Computed values

GeO₂ (germanium dioxide) in Fddd
functional: r2SCAN
nearest neighbours (Ge–O): 1.72 Å

Y₂Ir₂Ga in C2/c
functional: r2SCAN
nearest neighbours (Ir–Ga): 2.55 Å
nearest neighbours (Y–Ir): 2.89 Å